At the DFT (r2SCAN) level, the 197Au Mössbauer spectrum of Ti₂AuGa in P4/mmm shows a QS(Au) of -1.86 mm/s, a principal component of the electric field gradient at the gold site of -17.6 ×10²¹ V/m² and an EFG asymmetry (Au) of 0.00.
At the r²SCAN with spin–orbit coupling level, La₂FeSi in R3m shows a magnetic anisotropy energy density of -0.39 MJ/m³ and an anisotropy energy E_ani of -0.28 meV per magnetic atom.
At the r²SCAN with spin–orbit coupling level, TiCr₂B₄ in Immm shows a Cr orbital moment for magnetization along [1 0.78 0] of -0.012 μB.
At the HSE06 with spin–orbit coupling level, holes in LaAlTeO6 in P-31c shows a S (900 K, doping 1e+18 cm⁻³) of 869 μV K⁻¹, a S (900 K, doping 1e+19 cm⁻³) of 671 μV K⁻¹, a S (900 K, doping 1e+20 cm⁻³) of 473 μV K⁻¹ and a S (900 K, doping 1e+21 cm⁻³) of 275 μV K⁻¹.
According to r²SCAN with spin–orbit coupling, AgMnOTe in P4/nmm has a m_orb(Mn) for M ∥ c of -0.012 μB, an orbital contribution to the Mn magnetic moment with spins oriented along the a axis of 0.008 μB and an orbital contribution to the Te magnetic moment with spins oriented along the a axis of -0.007 μB.
At the r²SCAN with spin–orbit coupling level, Zr₃TaCo₈ in R3m shows a magnetic anisotropy energy density of -0.15 MJ/m³ and an anisotropy energy E_ani of -0.020 meV per magnetic atom.
According to DFT (r2SCAN), BiCu2NpO2S2 in P4mm has a cohesive energy Ec of 4.66 eV per atom and a crystal density of 8.66 g/cm3.
According to DFT (r2SCAN), Cu₂Al₂TeSe₃ in C2 has a Kurtz–Perry effective second-harmonic generation coefficient dKP of 9.19 pm/V and a d_max for E(2ω) ∥ E(ω) of 16.1 pm/V.
At the r²SCAN+rVV10 level, BaCl₂(001) [Pnma]/InSb(111)A [F-43m] shows an interface dipole Δ of -0.53 eV.
According to DFT (r2SCAN), CsMn(CN)3 in Fm-3m (at 600 K) has a frequency below which phonons contribute 90% of κL in 100 nm grains of 350 1/cm.
According to DFT (r2SCAN), Ba₆AgP in P-31c has a spin polarization P at the Fermi energy of 68 %.
At the DFT (r2SCAN) level, C₂HN₃ in Cmc2₁ (at 600 K) shows a frequency below which phonons contribute 90% of κL in 100 nm grains of 684 1/cm.